Computed values

Crystal	Space group	System	Method	Remark	Energy of substitution [eV]
Al6PAs5	C222, #21	Sb(As) (site 1 of 3), 1 in 10	HSE06 hybrid DFT	-	0.9
Ti2AlC MAX phase	-	Au(Ti), 1 in 16	vdW-DF3-opt2	doubtful: it includes the strain energy of another functional's geometry	3.3
Mg2SiO4	Cmc21, #36	Ta(Mg) (4-fold site), 1 in 12	PET-OMat-S (machine-learned potential)	-	4.8
Ag2ZnGeSe4	I-4	Sn substituting for Ge, 1 in 5	GGA-PBEsol	-	-0.2
SrMg6Sn2	P4/mmm	Bi substituting for Sn, 1 in 8	vdW-DF2	doubtful: it includes the strain energy of another functional's geometry	-0.1
Sc2PBi	R-3m, #166	La(Sc), 1 in 14	r2SCAN-L	doubtful: it includes the strain energy of another functional's geometry	-0.1
cadmium arsenide CdAs4	P21/c, #14	Ge(As) (4-fold site), 1 in 24	HSE06 hybrid DFT	doubtful: it includes the strain energy of another functional's geometry	0.7
lithium aluminum gallium oxide Li3AlGa2O6	C2/m, #12	Ni(Li) (site 2 of 2), 1 in 12	r2SCAN meta-GGA	-	4.6
Cu	Fm-3m	Bi substituting for Cu, 1 in 27	AM05	doubtful: it includes the strain energy of another functional's geometry	1.7
lanthanum iridium cobalt silicide LaIrCoSi2	I-4m2, #119	Ni(Co), 1 in 5	MS-PBEl	doubtful: it includes the strain energy of another functional's geometry	0.1
intermetallic Nb7Au	P4/mmm, #123	Ti(Nb) (site 3 of 3), 1 in 28	SOGGA	-	-0.2
hexagonal GdInO3	-	Pb(In), 1 in 6	r2SCAN meta-GGA	doubtful: the cell isn't fully relaxed	2.6
strontium aluminum germanide Sr3Al2Ge4	C2/m, #12	Hg(Al), 1 in 6	r2SCAN+SOC	doubtful: it includes the strain energy of another functional's geometry	0.5
zirconium zinc indium carbide Zr4ZnInC2	P-6m2, #187	Au(Zn), 1 in 4	optPBE-vdW	doubtful: it includes the strain energy of another functional's geometry	-0.7
Au9Ga2Bi	P6/mmm	Si substituting for Ga, 1 in 6	PET-OMAD-S (machine-learned potential)	-	0.5
Al3AsSb2	Pm, #6	Si(Al) (site 4 of 6), 1 in 12	PET-MAD-S 1.6 (machine-learned potential)	-	1.3
CoCuIn2	P6/mmm	Mg substituting for In (next to 6 Cu), 1 in 18	GGA-PBEsol	-	-0.1
ThSi2-type YSi2	I41/amd	Ca substituting for Y, 1 in 10	GGA-PBEsol	-	0.7
EuH2C2O6	Amm2	B substituting for C (site 1 of 3), 1 in 8	r2SCAN meta-GGA	-	-2.1
barium scandium oxide Ba2Sc2O5	Cm, #8	N(O) (4-fold site), 1 in 20	r2SCAN+D3(BJ)-ATM	-	5.4
TiSiC2	Pmc21, #26	Sc(Ti), 1 in 8	r2SCAN meta-GGA	-	1.0
lanthanum oxide LaO2	P-1, #2	Cl(O) (site 3 of 3), 1 in 18	SevenNet-l3i5 (machine-learned potential)	-	-0.5
D019 Mn3Ge	-	Ag(Ge), 1 in 6	HSE06 hybrid DFT	doubtful: it includes the strain energy of another functional's geometry	-0.6
rubidium sodium magnesium phosphide RbNaMg2P2	P4mm, #99	Ba(Rb), 1 in 8	AM05	doubtful: it includes the strain energy of another functional's geometry	-0.2